Simulation summary

Crystal	Symmetry	System	Functional	Remark	Formation energy [eV]
Ge2 Pb1 Si1	R3m, no. 160	neutral Pb-on-Si antisite (Pb_Si), relative to the pure elements, supercell of 28 atoms	DFT (LDA)	doubtful: it includes the strain energy of another functional's geometry	0.16
ordered Cd0.5Mg0.5Te	P3m1, no. 156	neutral Te-site vacancy (V_Te) (next to 3 Cd and 1 Mg), relative to the pure elements, supercell of 36 atoms	DFT-PBEsol	-	2.78
ordered Ge0.3Si0.7	Imm2, no. 44	neutral Si-on-Ge antisite (Si_Ge) (site 1 of 2), 30-atom supercell, Si-rich conditions	DFT-PBE	doubtful: it includes the strain energy of another functional's geometry	-0.01
beta-zirconium monosilicide	-	neutral O at an interstitial site (O_i), 24-atom supercell, Zr-rich conditions	DFT-PBE	-	-2.00
β-trisilicon tetranitride	P6_3/m, no. 176	neutral N-site vacancy (V_N) (site 1 of 2), 28-atom supercell, N-rich conditions	MACE-MPA-0 (machine-learned potential)	-	4.79
ScGa4Al3N8	Pm	neutral N vacancy (site 1 of 8), 32-atom cell, from the pure elements	DFT-r2SCAN	-	3.31
ordered Zr0.5Ti0.5SnS4	C2/m, no. 12	neutral Sn-site vacancy (V_Sn), relative to the pure elements, supercell of 24 atoms	DFT (LDA)	doubtful: it includes the strain energy of another functional's geometry	2.44
Be1 Se2 Zn1	R3m, no. 160	neutral Be-on-Zn antisite (Be_Zn), relative to the pure elements, supercell of 28 atoms	DFT-PBEsol	-	-0.38